At the TASK level, an O vacancy near the interface of amorphous HfO2 on monolayer MoS2 (1.1 angstroms inside the HfO2 (amorphous) from interface 1) (remark: one site in one model; shallow levels aren't counted; the defect moves or rebonds away from this site; a lower structure may be missing) shows a q (stable for all E_F in the 1L-MoS2 gap) of 2 e.